DFT results

reaction MoH(Cp)* → MoH* + (Cp)* on Mo(321); optB88-vdW//rev-vdW-DF2 (remark: the same calculation in rev-vdW-DF2 missed its lab check; only an estimate, as no saddle converged); E_a from the adsorbed reactant 1.25 eV
gaseous WF5(NH2), name: amidopentafluorotungsten; B2GP-PLYP-D3(BJ)//ωB97X-D3(BJ) (remark: not checked against measurements); ionisation energy (vertical) 11.54 eV; adiabatic ionization energy 10.27 eV; VEA 2.07 eV; EA_adiab 2.58 eV; vertical detachment energy of the anion 3.05 eV
m-HfO₂(-111) fluorinated to 18.3 F per nm², ligand transfer F* + In(CH3)3 → CH3* + InF(CH3)2, which hands CH3 to a top Hf atom (originally bonded to 5 F and 3 O), 1.31 nm^2 surface supercell; r²SCAN+rVV10 (remark: the starting site has a lower form; the surface is metastable, as it has a lower form); d(C–Hf) of the new bond in the product 2.19 angstrom
the first transition state in the aqueous cleavage of the Si-N bond of Si(CH2SiH3)(OH)2-NHSiH3 (a cluster model of SiCN) by acid hydrolysis with H3O⁺, 3 further explicit waters, etchant at 1 mol/L, associative path; at this point: Si-O forms; ωB97M-V/SMD//B3LYP-D4; Wiberg bond index of the Si–N bond to the leaving group 0.51; q_IAO(central Si) 1.77 e; IAO charge on the leaving N -0.93 e; WBI of the forming Si–O bond 0.19
amorphous SiO₂ with 4.1 OH/nm², reaction [C5H13O2Si]* + Ru(tmm)(CO)3 → [C5H13O2Si]Ru(tmm)(CO)2* + CO (Ru(tmm)(CO)3 = tricarbonyl(trimethylenemethane)ruthenium) at a full inhibitor layer of trimethoxy(propyl)silane (bound by Si(nPr)(OMe)3 + H* → SiC5H13O2* + CH4O; 2.8 per nm²), simulation cell cross-section 1.45 nm²; r²SCAN+rVV10 (remark: not checked against measurements; one patch of a glass that a learned potential made; the separated products may be too high; the slab has a lower form); net reaction energy with reactants and products at infinite separation 1.33 eV
clean (111) facet of Cu, reaction FC6H4NH2 → C6H5FN* + H* (by N-H scission), 0.88 nm² supercell, gas pressure 10 Pa; transition-state theory on r²SCAN+rVV10 (remark: this method missed its lab check on sticking probabilities); activation energy for reaction out of the adsorbed state from the Arrhenius equation at 250 °C 1.24 eV; lg(A/s⁻¹) for the forward reaction of the adsorbed reactant, T = 250 °C 13.1; log10[k(250 °C)/s⁻¹] for the adsorbed precursor state reacting 1.2; decadic logarithm of the reverse reaction rate constant, k in s⁻¹, at 250 °C 3.8; lg of the reactive collision probability at the surface at 250 °C -5.9
H out-diffusion at the Si-terminated tetragonal MoSi₂(112) surface, 9.7 H/nm² adlayer (8/cell), weakest-bound atom, 2.15–4.3 Å deep → subsurface ≤ 2.15 Å deep, most stable site of each range, rest on the surface; rev-vdW-DF2 (remark: not checked against measurements; a lower minimum on the inner side makes the barrier from there higher); overall activation energy (no ZPE) 0.21 eV; ZPE correction to the activation energy -0.07 eV; pre-exponential factor k_0 of the rate coefficient at 300 °C 1.2e+13 s⁻¹
AlBr₂I* -> AlBr₂* + I* on γ-TiAl(110) with Al termination; rev-vdW-DF2 (remark: this method missed its lab check; the saddle is mainly another motion than the bond's breaking); E_a from the adsorbed reactant 0.06 eV; apparent activation energy relative to the gas-phase reactant -2.13 eV
amorphous Si3N4 with 4.3 NH2 and 4.3 NH per nm², reaction N-H* + MoCl5 → N-MoCl4* + HCl at a full inhibitor layer of 2,2,6,6-tetramethyl-3,5-heptanedione (enol) (bound by Hthd + NH2* → C11H19O2* + NH3; 1.7 per nm²), 1.16 nm² cell; HSE06-D3(BJ)//r²SCAN+rVV10 (remark: not checked against measurements; a higher saddle may lie on the way; from a constrained structure, not a true saddle; its edge-sharing tetrahedra may be unusually reactive; one patch of a glass that a learned potential made; the slab has a lower form); transition-state energy referenced to the reactants at infinite separation 0.89 eV; E_TS(inhibited) − E_TS(uninhibited), each at its best site 2.16 eV
cubic C (Fd-3m, #227), K substitutional; DD-RSH-CAM; charge-state transition level (+/0) referenced to the VBM 2.30 eV; donor ionization energy (+/0) 3.26 eV; acceptor ionization energy (0/−) 3.38 eV; charge-state transition level (0/−) under the CBM 2.18 eV; charge-state transition level (−/2−) referenced to the VBM 4.50 eV; charge-state transition level (−/2−) under the CBM 1.06 eV
MFM capacitor of tetragonal (P4mm) BaTiO₃ (001) with its TiN(001) top and bottom electrodes shorted, 17 cation planes thick, ending in TiO2, rock-salt TiN strained to fit the film, abrupt single-domain model; r²SCAN+rVV10 (remark: not checked against measurements; the electrode is strained by up to 6.1%; carriers spilled into the film in r2SCAN+rVV10, so barriers and fields reflect a pinned band edge, not the interface); zero-field polarization along the film normal for the mid-film geometry 27.6 μC/cm2; dielectric displacement at the film centre 27.4 μC/cm2
bond-breaking step that turns adsorbed Al(CH₃)₂ClF into adsorbed Al(CH₃)₂F plus chlorine adatom on Al/Ir-terminated IrAl(110); RPBE//rev-vdW-DF2 (remark: only an estimate, as no saddle converged); E_a from the adsorbed reactant 0.57 eV
gas-phase reaction SiI(CH3)3 → Si(CH3)3 + I; r²SCAN+rVV10//PBE0-D3(BJ) (remark: not checked against measurements); enthalpy of reaction at 298 K 329.2 kJ mol⁻¹
CH₄/GaN(0001) with NH₂ and NH₃ on the top-layer Ga atoms in a 3:1 ratio, molecular adsorbate, areal density 0.95 nm⁻²; RPBE-D3//r²SCAN+rVV10 (remark: not checked against measurements; the slab has an unscreened polarization field); electronic adsorption energy ΔE_ads, exothermic negative -0.15 eV
the aqueous cleavage of the In-Sb bond of In(OH)2(H2O)-SbH2 (a cluster model of InSb) by acid hydrolysis with H3O⁺, 3 further explicit waters, etchant at 1 mol/L, hydrolysis; ωB97M-V/C-PCM//B3LYP-D4 (remark: this method missed its lab check; the change with temperature is unreliable; the metal has fewer neighbors than in many solids, so may react far more easily than its film; the metal may hold too few waters; ωB97M-V's barriers on metals are below measured ones); base-10 logarithm of the per-bond Eyring rate in s⁻¹ at 80 °C and an etchant concentration of 1 mol L⁻¹ -6.0; base-10 logarithm of the per-bond Eyring rate in s⁻¹ at 160 °C and an etchant concentration of 1 mol L⁻¹ -2.4
amorphous In-Ga-Zn oxide (In:Ga:Zn = 2:2:1), O atom (bonded to 4 In at 2.00 to 2.62 Å), defect-free, quenched sample 4; r²SCAN (remark: such values missed their lab check; a learned potential made the glass); C_Q (e²qQ/h) of ¹⁷O 4.35 MHz; quadrupole asymmetry parameter η 0.27